[HSE06 hybrid DFT] GaSnTlF6 (P3), Sb-on-Sn substitution, 1 of 6 replaced (remark: doubtful: the run may have ended in a false, metastable or unconverged electronic or spin state): calculated largest E_g near the Fermi energy = 3.829 eV, calculated HOMO-LUMO gap = 0.000 eV
[HSE06 hybrid DFT] HgSrO2 (R-3m), neutral Hg monovacancy, 28-atom supercell (remark: doubtful): calculated largest E_g near the Fermi energy = 2.483 eV
[r2SCAN meta-GGA] Al7P5As2 (R3m), neutral As monovacancy (site 1 of 2), 56-atom supercell (remark: doubtful: the moment doesn't fit the electron count, so bands are partly filled on this k-mesh): calculated largest E_g near the Fermi energy = 0.479 eV, calculated HOMO-LUMO gap = 0.000 eV
[HSE06 hybrid DFT] sodalite-type Al6Ca4O13: calculated largest E_g near the Fermi energy = 5.559 eV, calculated HOMO-LUMO gap = 5.559 eV